DFT results

* BaCu₇K₃S₆ in C2/m, No. 12, n-type carriers: r2SCAN+SOC (remark: The undoped crystal's own electrons and holes change the coefficient by 10 μV/K or more up to 10¹⁹ per cm³ at 600 K and up to 10²⁰ at 900 K, and the second set's often at heavier doping and lower temperature too. Those values hang on the gap, and on giving electrons and holes the same relaxation time. r2SCAN usually makes a gap too narrow. HSE06 gives these bands a gap of 1.12 eV) S at carrier concentration 1e+18 cm⁻³ and T = 300 K -474 μV K⁻¹, S at carrier concentration 1e+19 cm⁻³ and T = 300 K -281 μV K⁻¹, S at carrier concentration 1e+20 cm⁻³ and T = 300 K -95 μV K⁻¹, S at carrier concentration 1e+21 cm⁻³ and T = 300 K -13 μV K⁻¹
* Sr5Ga6O14 in P21/c, at 300 K: r2SCAN meta-GGA intragranular κ_lat along the a axis (grain size 100 nm) 1.4 W/(m K), single-grain lattice thermal conductivity κl (b axis, 100 nm grain) 1.4 W/(m K), lattice contribution to the thermal conductivity along c within one grain of size 100 nm 1.0 W/(m K)
* BaCaP₂Zn in Cmc2₁, No. 36, n-type carriers: r2SCAN+SOC (remark: The undoped crystal's own electrons and holes change the coefficient by 10 μV/K or more up to 10¹⁸ per cm³ at 900 K, and the second set's often at heavier doping and lower temperature too. Those values hang on the gap, and on giving electrons and holes the same relaxation time. r2SCAN usually makes a gap too narrow. HSE06 gives these bands a gap of 1.18 eV) S at carrier concentration 1e+18 cm⁻³ and T = 300 K -398 μV K⁻¹, S at carrier concentration 1e+19 cm⁻³ and T = 300 K -208 μV K⁻¹, S at carrier concentration 1e+20 cm⁻³ and T = 300 K -68 μV K⁻¹
* AlF₆InMg in P312, No. 149: r2SCAN meta-GGA average total dielectric constant (electronic + ionic) 11.7, mean polar phonon frequency 31 meV, ⟨ħω_ph⟩ 38 meV